mBEEF gives zirconium on the yttrium site (site 2 of 3) in monoclinic Y₅Ge₂O₁₂ (C2/m) (1/10 substitution) an electronic DOS in a window of about ±0.4 eV centered on the Fermi energy of 0.580 states/eV per atom.
r2SCAN+rVV10 gives hafnium on the tantalum site in tetragonal TaVPd₆ (P4/mmm) (1/4 substitution) an electronic DOS in a window of about ±0.4 eV centered on the Fermi energy of 0.363 states/eV per atom, a total spin moment per cell of 8.089 μB and a largest local spin magnetic moment μ_spin of 2.121 μB.
revTPSS gives neutral boron in an interstitial position in hexagonal BaFe₂Al₉ (P6/mmm) (supercell of 24 atoms) an electronic DOS in a window of about ±0.4 eV centered on the Fermi energy of 0.362 states/eV per atom.
r²SCAN predicts that hexagonal Fe₂Co (P6̄m2) has an electronic DOS in a window of about ±0.4 eV centered on the Fermi energy of 1.567 states/eV per atom.
PBEsol predicts that WMoSn (I4/mmm) has an electronic DOS in a window of about ±0.4 eV centered on the Fermi energy of 0.399 states/eV per atom.
SOGGA predicts that tetragonal Y₃Ru₂Au (P4/mmm) has an electronic DOS in a window of about ±0.4 eV centered on the Fermi energy of 0.535 states/eV per atom.
r²SCAN predicts that gallium on the zinc site in monoclinic ZnInGeAs₃ (Cm) (1/6 substitution) has an electronic DOS in a window of about ±0.4 eV centered on the Fermi energy of 0.078 states/eV per atom.
BEEF-vdW gives rhombohedral SrMg₂Pt (R3m) an electronic DOS in a window of about ±0.4 eV centered on the Fermi energy of 0.578 states/eV per atom.
optB88-vdW gives tetragonal CoNiAl (I4₁md) an electronic DOS in a window of about ±0.4 eV centered on the Fermi energy of 1.139 states/eV per atom, a spin polarization near the Fermi level of -40.18 % and a largest local spin magnetic moment μ_spin of 0.977 μB.
PBEsol gives neutral argon in an interstitial position in orthorhombic Mg₁₄AlSn (Amm2) (supercell of 32 atoms) an electronic DOS in a window of about ±0.4 eV centered on the Fermi energy of 0.388 states/eV per atom.
TM predicts that a neutral zinc vacancy (next to 12 Zn) in cubic Zn₇Al (Fm3̄m) (supercell of 32 atoms) has an electronic DOS in a window of about ±0.4 eV centered on the Fermi energy of 0.305 states/eV per atom.
LDA gives a neutral tellurium vacancy (next to 3 Cu and 1 In) in rhombohedral copper indium telluride (CuInTe₂) (R3m) (supercell of 28 atoms) an electronic DOS in a window of about ±0.4 eV centered on the Fermi energy of 0.175 states/eV per atom.
r²SCAN predicts that Sc2MnCo3 (P-3m1) has an electronic DOS in a window of about ±0.4 eV centered on the Fermi energy of 0.478 states/eV per atom, a spin polarization near the Fermi level of -4.81 % and a largest local spin magnetic moment μ_spin of 3.313 μB.
HSE06 gives iron on the platinum site in niggliite (PtSn) (1/16 substitution) an electronic DOS in a window of about ±0.4 eV centered on the Fermi energy of 0.292 states/eV per atom, a spin polarization near the Fermi level of -3.46 % and a largest local spin magnetic moment μ_spin of 2.999 μB.
r2SCAN+SOC gives monoclinic Pd₄Ag₃Cu (C2/m) an electronic DOS in a window of about ±0.4 eV centered on the Fermi energy of 0.513 states/eV per atom.
LDA gives monoclinic SrCa₃Au₂Zn₆ (Pm) an electronic DOS in a window of about ±0.4 eV centered on the Fermi energy of 0.567 states/eV per atom.